HfAuGa intermetallic (F-43m, No. 216), at a temperature of 300 K | DFT (r2SCAN) | upper cut-off frequency enclosing 50% of the integrated spectral thermal conductivity κ(ω): 47 cm^-1 | upper cut-off frequency enclosing 90% of the integrated spectral thermal conductivity κ(ω): 101 cm^-1
Cd2 Se1 Te1 (I-42d, No. 122), at a temperature of 300 K | r2SCAN+rVV10 | upper cut-off frequency enclosing 50% of the integrated spectral thermal conductivity κ(ω): 21 cm^-1 | upper cut-off frequency enclosing 90% of the integrated spectral thermal conductivity κ(ω): 57 cm^-1
α-AlF3 (R-3c), at 600 K | DFT (r2SCAN) | upper cut-off frequency enclosing 50% of the integrated spectral thermal conductivity κ(ω): 176 cm^-1 | upper cut-off frequency enclosing 90% of the integrated spectral thermal conductivity κ(ω): 453 cm^-1
wurtz-kesterite CZSiS, at a temperature of 300 K | DFT (r2SCAN) | upper cut-off frequency enclosing 50% of the integrated spectral thermal conductivity κ(ω): 42 cm^-1 | upper cut-off frequency enclosing 90% of the integrated spectral thermal conductivity κ(ω): 62 cm^-1
Mo2O3 (R-3c), at 300 K | r2SCAN+U | upper cut-off frequency enclosing 50% of the integrated spectral thermal conductivity κ(ω): 72 cm^-1 | upper cut-off frequency enclosing 90% of the integrated spectral thermal conductivity κ(ω): 175 cm^-1
Ba2LuFeO6 (Fm-3m), at 300 K | r2SCAN+U | upper cut-off frequency enclosing 50% of the integrated spectral thermal conductivity κ(ω): 63 cm^-1 | upper cut-off frequency enclosing 90% of the integrated spectral thermal conductivity κ(ω): 191 cm^-1
MgNi3F8 (magnesium nickel fluoride) (R-3m, No. 166), at a temperature of 300 K | r2SCAN+U+rVV10 | upper cut-off frequency enclosing 50% of the integrated spectral thermal conductivity κ(ω): 90 cm^-1 | upper cut-off frequency enclosing 90% of the integrated spectral thermal conductivity κ(ω): 200 cm^-1
Zr5Si4 (zirconium silicide) (P4_12_12, No. 92), at a temperature of 600 K | DFT (r2SCAN) | upper cut-off frequency enclosing 50% of the integrated spectral thermal conductivity κ(ω): 63 cm^-1 | upper cut-off frequency enclosing 90% of the integrated spectral thermal conductivity κ(ω): 102 cm^-1
NaFeAs (P4/nmm), at 300 K | DFT (r2SCAN) | upper cut-off frequency enclosing 50% of the integrated spectral thermal conductivity κ(ω): 60 cm^-1 | upper cut-off frequency enclosing 90% of the integrated spectral thermal conductivity κ(ω): 168 cm^-1
CoAuO2 (cobalt gold oxide) (R-3m, No. 166), at a temperature of 600 K | r2SCAN+U | upper cut-off frequency enclosing 50% of the integrated spectral thermal conductivity κ(ω): 158 cm^-1 | upper cut-off frequency enclosing 90% of the integrated spectral thermal conductivity κ(ω): 317 cm^-1
AgScHfS4 (silver scandium hafnium sulfide) (Imma, No. 74), at a temperature of 300 K | DFT (r2SCAN) | upper cut-off frequency enclosing 50% of the integrated spectral thermal conductivity κ(ω): 36 cm^-1 | upper cut-off frequency enclosing 90% of the integrated spectral thermal conductivity κ(ω): 128 cm^-1
Ba3Sn2 intermetallic (P4_32_12, No. 96), at a temperature of 600 K | DFT (r2SCAN) | upper cut-off frequency enclosing 50% of the integrated spectral thermal conductivity κ(ω): 25 cm^-1 | upper cut-off frequency enclosing 90% of the integrated spectral thermal conductivity κ(ω): 64 cm^-1
Be5 Se2 Te3 (I-4m2, No. 119), at a temperature of 300 K | DFT (r2SCAN) | upper cut-off frequency enclosing 50% of the integrated spectral thermal conductivity κ(ω): 76 cm^-1 | upper cut-off frequency enclosing 90% of the integrated spectral thermal conductivity κ(ω): 136 cm^-1
Ta5Ge3 (tantalum germanide) (I4/mcm, No. 140), at a temperature of 600 K | DFT (r2SCAN) | upper cut-off frequency enclosing 50% of the integrated spectral thermal conductivity κ(ω): 67 cm^-1 | upper cut-off frequency enclosing 90% of the integrated spectral thermal conductivity κ(ω): 186 cm^-1
Y2ScAlO6 (yttrium scandium aluminum oxide) (P2_1/c, No. 14), at a temperature of 600 K | DFT (r2SCAN) | upper cut-off frequency enclosing 50% of the integrated spectral thermal conductivity κ(ω): 73 cm^-1 | upper cut-off frequency enclosing 90% of the integrated spectral thermal conductivity κ(ω): 296 cm^-1
orthorhombic GdMn2O5, at a temperature of 300 K | r2SCAN+U | upper cut-off frequency enclosing 50% of the integrated spectral thermal conductivity κ(ω): 64 cm^-1 | upper cut-off frequency enclosing 90% of the integrated spectral thermal conductivity κ(ω): 188 cm^-1
Ag1 Al1 Ge1 Se4 (I-4, No. 82), at a temperature of 600 K | r2SCAN+rVV10 | upper cut-off frequency enclosing 50% of the integrated spectral thermal conductivity κ(ω): 26 cm^-1 | upper cut-off frequency enclosing 90% of the integrated spectral thermal conductivity κ(ω): 73 cm^-1
NiAlCrO4 (nickel aluminum chromium oxide) (P4_122, No. 91), at a temperature of 300 K | r2SCAN+U | upper cut-off frequency enclosing 50% of the integrated spectral thermal conductivity κ(ω): 85 cm^-1 | upper cut-off frequency enclosing 90% of the integrated spectral thermal conductivity κ(ω): 152 cm^-1
γ-eucryptite (LiAlSiO4), at a temperature of 600 K | DFT (r2SCAN) | upper cut-off frequency enclosing 50% of the integrated spectral thermal conductivity κ(ω): 71 cm^-1 | upper cut-off frequency enclosing 90% of the integrated spectral thermal conductivity κ(ω): 221 cm^-1
MgCr5Se8 (magnesium chromium selenide) (F-43m, No. 216), at a temperature of 300 K | DFT (r2SCAN) | upper cut-off frequency enclosing 50% of the integrated spectral thermal conductivity κ(ω): 44 cm^-1 | upper cut-off frequency enclosing 90% of the integrated spectral thermal conductivity κ(ω): 107 cm^-1
B2 C2 Mg1 (Pnnm, No. 58), at a temperature of 300 K | DFT (r2SCAN) | upper cut-off frequency enclosing 50% of the integrated spectral thermal conductivity κ(ω): 293 cm^-1 | upper cut-off frequency enclosing 90% of the integrated spectral thermal conductivity κ(ω): 682 cm^-1
Cr4V2O9 (P-3c1), at 600 K | r2SCAN+U | upper cut-off frequency enclosing 50% of the integrated spectral thermal conductivity κ(ω): 103 cm^-1 | upper cut-off frequency enclosing 90% of the integrated spectral thermal conductivity κ(ω): 260 cm^-1
GdYV2O8 (gadolinium yttrium vanadium oxide) (I-4m2, No. 119), at a temperature of 300 K | DFT (r2SCAN) | upper cut-off frequency enclosing 50% of the integrated spectral thermal conductivity κ(ω): 68 cm^-1 | upper cut-off frequency enclosing 90% of the integrated spectral thermal conductivity κ(ω): 184 cm^-1
K6MgO4 (P63mc), at 300 K | DFT (r2SCAN) | upper cut-off frequency enclosing 50% of the integrated spectral thermal conductivity κ(ω): 42 cm^-1 | upper cut-off frequency enclosing 90% of the integrated spectral thermal conductivity κ(ω): 139 cm^-1